DFT results

crystal & case & theory & remark & result \\
\hline
gallium(III) arsenide & Co in an interstitial position, charge state +1, 2 unpaired electrons, free-carrier scattering neglected, defect concentration 1 × 10²⁰ cm⁻³ & HSE06 (partly with r2SCAN force constants) + T-matrix and Boltzmann transport & the same calculation in r2SCAN missed its lab check on dopants that give free carriers; the defect's scattering is probably a little low; leaves out scattering by the defect's spin or reorientation & mean phonon-defect scattering rate τ⁻¹ at a frequency of 0.5 THz 0.011 ns⁻¹; mean phonon-defect scattering rate τ⁻¹ at a frequency of 1 THz 0.23 ns⁻¹; mean phonon-defect scattering rate τ⁻¹ at a frequency of 1.5 THz 2.0 ns⁻¹; mean phonon-defect scattering rate τ⁻¹ at a frequency of 2 THz 12 ns⁻¹; mean phonon-defect scattering rate τ⁻¹ at a frequency of 3 THz 22 ns⁻¹; mean phonon-defect scattering rate τ⁻¹ at a frequency of 4 THz 6.4 ns⁻¹ \\
the aqueous oxidation of the Si-Si bond of SiH(OH)2-SiH3 (a cluster model of silicon) by ClO⁻ & 3 further explicit waters, etchant at 1 mol/L, multistep oxidation & PBE0-D3(BJ)/SMD//B3LYP-D4 & this method missed its lab check; only the oxidant's O transfer was searched, and its Cl transfer may be much faster & Δ‡G at 25 °C (greatest increase from the reactants or any preceding local minimum) 35.8 kJ/mol; log10 of the pseudo-first-order Eyring rate constant per bond in s⁻¹ at 25 °C and 1 mol/L etchant 6.5 \\
cyclo[CCHCHCHCHCH] adsorbed on Si/Ti-terminated Ti5Si3(0001) & - & rev-vdW-DF2 & the program warned about an electronic state & net charge of the adsorbed species by Bader analysis -1.32 e; adsorption-induced work function shift Δφ for a surface area of 1.44 nm² per adsorbate -0.36 eV; highest harmonic vibrational frequency of the adsorbate 3114 cm-1 \\
aqueous cleavage of the Ge-Ge bond of Ge(OGeH3)(GeH3)2-GeH3 (a cluster model of germanium under its native oxide) by HF & adduct-free direct pathway, 1 M etchant, 3 added explicit waters & r2SCAN-D4/SMD//B3LYP-D4 & this method missed its lab check; ωB97M-V's barriers for Ge and SiGe are far above those from measured etch rates & Δ‡G at 25 °C (greatest increase from the reactants or any preceding local minimum) 135.5 kJ/mol; log10 of the pseudo-first-order Eyring rate constant per bond in s⁻¹ at 25 °C and 1 mol/L etchant -10.9 \\
Ge(100)(2×1)-I, one I atop each dimer atom & etch step (*Ge)2(*GeI)GeI + HF(g) → (*Ge)2GeIF + *GeHI (HF breaking the Ge-Ge dimer bond), 1.28 nm² supercell & transition-state theory on HSE06-D3(BJ)//r2SCAN+rVV10 with a ωB97M-V cluster correction & r2SCAN+rVV10 missed its lab check on barriers; a lower path may exist & log10 of the reaction rate per free site (s⁻¹) from the gas at 1 Torr and 25 °C -32.5; log10 of the reaction rate per free site (s⁻¹) from the gas at 1 Torr and 250 °C -17.3; log10 of the reaction rate per free site (s⁻¹) from the gas at 1 Torr and 600 °C -9.0; log10 of the surface reaction rate constant in s⁻¹ at 25 °C, from the adsorbed state -27.0; log10 of the surface reaction rate constant in s⁻¹ at 250 °C, from the adsorbed state -10.6 \\
surface step Al(CH3)2Cl(ads) → Al(CH3)Cl(ads) + CH3(ads) on Al/Sc-terminated Al3Sc(111) with a preadsorbed CH3 coverage of 8.6 nm⁻² & supercell area of 1.16 nm² & optB88-vdW//rev-vdW-DF2 & the same calculation in rev-vdW-DF2 missed its lab check on clean surfaces' barriers & activation energy (Ea) relative to the adsorbed reactant state 2.29 eV; transition-state energy referenced to the vapour-phase reactant 1.48 eV \\
Ru-doped Σ3 (111)[1-10] symmetric tilt grain boundary in bcc W & one impurity atom per 0.70 nm² & r2SCAN & only its sign was checked against measurements & free-surface minus interface segregation energy per solute atom (Rice-Wang, negative = embrittling), with the most stable site on either fracture surface -0.10 eV; change in work of separation per area, solute in the most favourable surface site on either side of the fracture -0.02 J/m2 \\
GeS2 with an amorphous structure & reaction S-S + H2O → S-OH + H-S of one molecule with one S-S bond, at one 2.05 Å bond picked as typical, with the attacked S bonded to 1 S and 1 Ge, and the leaving S to 1 S and 1 Ge at an angle of 101° to the bond, before the molecule comes & r2SCAN+rVV10 & a learned potential made the glass & Bader charge on S at the site of attack -0.32 e; leaving S Bader charge -0.31 e \\